Computed values

| formula | symmetry | functional | remark | effective mass of electrons [m0] |
|---|---|---|---|---|
| BiClI$_2$Mg$_3$ | Pm, No. 6 | HSE06 | - | 0.23 |
| Pb5ZnSe2Te4 | P3m1 | r²SCAN | - | 0.50 |
| Sr2Ca2AsS2Cl | Imm2 | r2SCAN+D3(BJ)-ATM | doubtful | 0.42 |
| ordered Rb$_{0.5}$Na$_{0.5}$TaO$_3$ | Fm-3m, No. 225 | MGGAC | - | 0.43 |
| Ba$_4$O$_{12}$PbZr$_3$ | Im-3m, No. 229 | rMGGAC | - | 0.41 |
| CaPb3Te2Br4 | Pm | r²SCAN | - | 0.41 |
| AsCd$_2$ClI$_2$Mg | Pm, No. 6 | BEEF-vdW | - | 0.22 |
| O$_6$TaYZr | P4$_2$nm, No. 102 | r2SCAN+rVV10 | - | 1.63 |
| AgBaNaPbSe$_4$ | I-4, No. 82 | TM | - | 0.28 |
| MgCd2ZnS4 | P3m1 | r²SCAN | - | 0.20 |
| AsKSSe | Cc, No. 9 | AM05 | - | 0.83 |
| Cd4SnSiO8 | F-43m | optB86b-vdW | - | 0.19 |
| ClI$_3$MgRb$_2$ | Immm, No. 71 | r²SCAN | - | 0.44 |
| Zn2SnSe4 | I-42m | PBEsol+U | - | 0.15 |
| Bi$_2$CaS$_4$ | R-3m, No. 166 | BEEF-vdW | - | 0.31 |
| Fe$_2$O$_6$Sr | P-31m, No. 162 | TPSS | not the ground state; doubtful | 1.35 |
| SrZn2O3 | Immm | AK13 | - | 0.37 |
| CaF$_4$Pb | I4$_1$/amd, No. 141 | r2SCAN+rVV10+SOC | - | 1.14 |
| FH$_4$K$_5$ | Immm, No. 71 | GGA-PBEsol | - | 0.64 |
| CsH$_2$KPt | R3m, No. 160 | GGA-PBEsol | - | 0.70 |
| ordered Mg$_{0.6}$Hg$_{0.4}$Se | I-4m2, No. 119 | GGA-PBEsol | - | 0.09 |
| ordered Al$_2$Sb$_{0.5}$As$_{0.5}$Bi | I-4, No. 82 | HSE06 | - | 0.08 |
| B$_4$N$_3$P | Cm, No. 8 | GLLB-SC | - | 0.37 |
| Hg$_2$PbS$_4$Zn | R3m, No. 160 | r²SCAN | - | 0.16 |